Computed values

rock-salt TaC, Zn_{Ta}
functional: PBEsol
remark: not checked against measurements
change in defect formation energy at -1.5% volumetric strain under hydrostatic deformation: -18 meV
change in defect formation energy at +1.5% volumetric strain under hydrostatic deformation: 11 meV
change in defect formation energy at -2% biaxial strain in the (001) plane: -101 meV
change in defect formation energy at +2% biaxial strain in the (001) plane: -23 meV
formation energy relative to the unstrained crystal at -1% strain under [100] uniaxial stress: -16 meV
formation energy relative to the unstrained crystal at +1% strain under [100] uniaxial stress: -3 meV

(001)-oriented polar orthorhombic HfO2 (space group Pca2_1) between short-circuited zirconium-terminated ZrB2(0001) electrodes, single-domain film of 8 cation layers, sharp interfaces, ZrB2 (AlB2 structure) strained to the film lattice, P relative to cubic fluorite
functional: r2SCAN+rVV10
remark: not checked against measurements
normal component of the electric field within the film (negative if directed against the polarisation): -3.7 MV/cm

amorphous Ga-Zn oxide (Ga:Zn = 1:2), O atom (bonded to 1 Ga and 3 Zn; 3.23 Å from the defect) at an O vacancy with one H 2.8 Å away (charge -1; as H on metal; the missing O was bonded to 3 Ga; the metals nearest to the vacant site are Ga at 1.5 Å, Ga at 1.6 Å, Ga at 2.5 Å, Zn at 3.3 Å and Zn at 3.7 Å)
functional: r2SCAN
remark: such values missed their lab check; a learned potential made the glass; metals trap two of the electrons, and in HSE06 such forms are almost never as stable as charge +1
¹⁷O quadrupolar coupling constant C_Q: -1.98 MHz
electric field gradient asymmetry parameter: 0.07

H penetration into Mo(100), θ_H = 1.3 atoms/nm², lowest surface minimum → lowest subsurface minimum ≤ 2.15 Å deep
functional: RPBE on rescaled rev-vdW-DF2 geometries
remark: the same calculation in rev-vdW-DF2 missed its lab check
overall energy barrier without zero-point correction: 1.36 eV

zinc-blende SiGe, W_{Si}, atomically ordered alloy, global-minimum geometry for each charge state q
functional: HSE06
remark: the same atoms are lower as another defect; the spin is unsure; not checked against measurements
transition level ε(0/-) measured from the VBM: 1.05 eV
pressure coefficient of ε(0/-1) − EV: -5 meV/GPa
d[EC − ε(0/-1)]/dP: -13 meV/GPa

amorphous Ga-Zn oxide (Ga:Zn = 1:1), 17 O atoms (those within 4 Å of the defect) at an O vacancy with one H 4.0 Å away (charge -1; as H on metal; the missing O was bonded to 2 Ga and 2 Zn; the metals nearest to the vacant site are Ga at 1.3 Å, Zn at 1.8 Å, Zn at 2.1 Å, Zn at 3.2 Å and Zn at 3.4 Å)
functional: r2SCAN
remark: not checked against measurements; a learned potential made the glass; metals trap two of the electrons; without the cell's charged background, about 0.2 eV higher per unit of positive charge
mean initial-state chemical shift in O 1s binding energy with respect to the same sites in the defect-free host: -0.13 eV

fluorinated monoclinic ZrO2(-111), with 18.0 F per nm², reaction ZrI3* + F* → Zr vacancy + ZrFI3(g) at a top Zr atom (originally bonded to 6 F; already out on the surface, 6.4 Å from its lattice site), in a rebuilt form of the surface, 1.33 nm² cell
functional: ωB97M-V//r2SCAN+rVV10
remark: not checked against measurements; the surface has many rebuilt forms, and lower ones may exist; the surface is metastable, as it has a lower form
E_des(etch product): 2.43 eV

orthorhombic antipolar HfO2 (space group No. 61, Pbca) containing yttrium on 6.25% of its cation sites and charge-balancing oxygen vacancies on 1.56% of its O sites, lattice-matched to the polar phase's (111) plane under +2% biaxial strain, own minimum-energy orientation, cation disorder from a single Hf30Y2O63 SQS
functional: HSE06 on r2SCAN+rVV10 geometries
remark: not checked against measurements
ΔE relative to the polar Pca2_1 film: -5.9 meV per formula unit

AlV2C (P6_3/mmc, no. 194), indium diffusion by exchange with a vacancy, substitutional on the Al site, paired with V_Al
functional: RPBE on r2SCAN geometries
remark: not checked against measurements; activation energies built on it missed their lab check
migration energy in the (001) plane: 0.74 eV
peak energy of the highest impurity–vacancy exchange step, measured from the most strongly bound impurity–vacancy pair: 0.57 eV

(-111) surface of monoclinic HfO2, hydroxylated with 2.3 terminal and 2.3 bridging OH plus 2.3 H2O per nm², reaction O-H* + Hf(NMe2)4 → O-Hf(NMe2)3* + HNMe2 (first ligand exchange), simulation box cross-sectional area: 1.31 nm2
functional: HSE06-D3(BJ)//r2SCAN+rVV10
E_LUMO − E_vac of the slab after reaction, with any gaseous byproduct removed: -1.10 eV

the aqueous oxidation of the Ge-Ge bond of GeH3-GeH3 (a cluster model of germanium) by H2O2 with HCl, 3 further explicit waters, etchant at 1 mol/L, its parts already together, one-step oxidation
functional: B3LYP-D4/C-PCM
remark: this method missed its lab check; ωB97M-V's barriers for Ge and SiGe are far above those from measured etch rates
Gibbs free energy increase at 25 °C between the two points that define the ωB97M-V barrier: 126.4 kJ mol⁻¹

Ni substituting for Al at the coincidence interface of NiAl(110) with N-terminated wurtzite AlN(000-1), one antisite atom per 0.93 nm², 8:11 coincidence of surface cells, 12.4° rotation, AlN strained by 3.7% and -2.7%
functional: PBEsol
remark: the same calculation in r2SCAN missed its lab check; an idealized interface, with no sites tried inside the AlN; the conductor would break within itself first
negative of the Rice–Wang embrittling potency for an antisite atom on the NiAl fracture surface: 0.25 eV

an extra Ge atom in amorphous SiOCN with 11% H, charge +2, Fermi level at mid-gap, mean over cells' lowest sites
functional: PBEsol on r2SCAN geometries
remark: not checked against measurements; the glass is a bond-switching model
incorporation energy with respect to bulk Ge: 3.41 eV
solution energy relative to a free germanium atom: -0.74 eV

protonolysis reaction AlH(CH3)2(g) + CH3CH2OH(g) → Al(CH3CH2O)(CH3)2(g) + H2(g)
functional: PW6B95-D3(BJ)//ωB97X-D3(BJ)
remark: the same calculation in ωB97M-V missed its lab check on activation energies
ΔH‡(298 K) relative to separated reactants on the singlet surface: -37.1 kJ mol⁻¹

interstitial In near the a-HfO2/a-In3GaZn2O8 interface, 1.0 Å into the amorphous HfO2 from interface 1, bonded to 4 O at charge +3, bonded to 1 In + 3 O at charge +1
functional: HSE06
remark: one site in one model
net spin magnetic moment in charge state +1: 0.00 μ_B
shortest bond length of the In atom, to O, charge state +1: 2.081 Å
intrinsic atomic orbital charge, In atom, q = +1: 0.62 e

pristine Cu(111) surface, reaction Pt(MeCp)Me3 → Pt(MeCp)Me2* + Me* (dissociative adsorption), slab model with a 0.88 nm² lateral cell
functional: r2SCAN+rVV10
remark: not checked against measurements
binding energy before reaction (negative if bound): -1.01 eV
energy of reaction from isolated reactants to product, at the best site identified: -1.36 eV

interfacial Nb in the Mo(110)/N-TaN(0001) coincidence interface (N-terminated TaN, WC structure type), solute at the most compressed of the Mo sites, 1.05 nm² of interface per solute, matching 15:14 surface unit cells, rotated 0.4°, TaN at 1.4% and -0.7% strain
functional: r2SCAN
remark: not checked against measurements; an idealized interface, with no sites tried inside the TaN
dopant or impurity segregation energy, bulk Mo substitutional site as zero (negative if trapped): -0.54 eV

non-crystalline In-Ga oxide of metal composition In:Ga = 1:2, Ga atom (with a share of the trapped electrons; neighbours O at 1.89, 1.93 and 1.95 Å; nearest metal In at 2.71 Å; 1.59 Å from the defect) at an O vacancy (charge 0; the missing O was bonded to 1 In and 2 Ga; nearest metals Ga at 1.6 Å, In at 1.7 Å, Ga at 1.9 Å, Ga at 3.0 Å and Ga at 3.4 Å)
functional: r2SCAN
remark: such values missed their lab check; a learned potential made the glass
⁷¹Ga quadrupole coupling C_Q (eQV_zz/h): 14.8 MHz
electric field gradient asymmetry parameter: 0.23

monoclinic ZrO2 (P2_1/c, no. 14), N_{O}-Cl_{O} associate, charge +3, spin 1/2, on the O site with 3 Zr at a mean 2.09 Å and the O site with 3 Zr at a mean 2.09 Å, about C1 symmetry, nucleus: O with 1 N at 1.37 Å and 3 Zr at 2.26 to 2.29 Å, 1.37 Å from the atom with the most spin
functional: DD-PBE0 on HSE06 geometries
Fermi contact hyperfine coupling a_iso of ¹⁷O: -12.5 MHz
axial component of the ¹⁷O hyperfine tensor, (A∥ − A_iso)/2: -24.3 MHz
e²qQ/h for ¹⁷O: -11.0 MHz
∫(ρ↑ − ρ↓) dV over the atom's Voronoi cell: 0.135 electrons

gas-phase dissociative ionization e⁻ + SiMe3(tBu) → SiMe2(tBu) + CH3⁺ + 2 e⁻
functional: CCSD(T)//ωB97X-D3(BJ)
remark: not checked against measurements
0 K thermochemical threshold energy: 13.74 eV

clean rhodium (111) surface, ordered monolayer of the thiol C12H10S (R-SH → RS* + ½ H2, R = biphenyl-4-yl), surface density 4.6 molecules per nm², 2 in each cell
functional: rev-vdW-DF2
mean count of surface attachment bonds: 3 per molecule
average distance from the adsorbate's S to the surface Rh atoms it is bonded to: 2.30 Å

hydroxylated (0001) surface of hexagonal La2O3 with 10.0 OH groups per square nanometer, band of the symmetric La-O stretch of OH bonded to Hf and two La (one mode per cell) at the reacting site after the step O-H* + O-HfCl3* → (O)2HfCl2* + HCl (earlier: HfCl4 binds at O-H and loses Cl as HCl), computational cell 1.2 nm² in area
functional: r2SCAN+rVV10
remark: not checked against measurements; one of several forms of this termination; the product may have lower forms; less sure, as it couples to atoms that were held
IR band intensity per simulation cell (electric field along the surface normal): 2.1 km/mol

substrate-free 1L 2H-MoTe2 with one Mg adatom
functional: HSE06
remark: such sites, shapes and spins missed their lab check
Δz of Mg above the outermost atomic plane (q = 0): 2.80 Å
Bader charge of Mg for the defect in charge state 0: 0.30 e
d_min(Mg–Te) in charge state -1: 3.34 Å
Δz of Mg above the outermost atomic plane (q = -1): 2.66 Å
Bader charge of Mg for the defect in charge state -1: 0.29 e

ZrO2 in the polar orthorhombic Pca2_1 structure with N substituted on 3.12% and H on 3.12% of the anion sites, mechanically free, Zr32O60N2H2 cell, homogeneous polarization reversal along the pathway through the tetragonal polymorph
functional: r2SCAN+rVV10
remark: not checked against measurements
ferroelectric switching energy barrier: 35.0 meV per formula unit
reaction energy of polarization switching, E_final − E_initial, without dopant rearrangement: 0.0 meV per formula unit
½ΔP on switching, c-axis component: 50.5 μC/cm2